DFT results

Formula, System, Method, Remark, Result
PtCl2(CO)2 adsorbed on Si-terminated PtSi(011) (axes b < a < c) precovered with 3.8 CH3 per nm², 1.58 nm² cell, rev-vdW-DF2, "this method missed its lab check on clean surfaces; the layer rearranges into a higher form than its reference, and a lower one may exist; an adsorbed state may be short-lived; it may split as it lands", energy of adsorption (negative = exothermic) -0.61 eV
3R-MoS2, Rh_Mo center, r2SCAN+rVV10 with HSE06 band edges, -, "zero-phonon line (ZPL) for hole capture at q = -1 0.75 eV; lattice reorganization energy λ (h⁺ capture, initial q = -1) 0.10 eV; average phonon energy for hole capture in charge state -1 23 meV; lower-bound estimate of the Huang–Rhys parameter S for hole trapping in charge state -1 4.2; classical activation barrier to radiationless hole capture at a centre of charge -1 1.09 eV; emission linewidth at 300 K for hole capture by the -1 charge state 0.17 eV"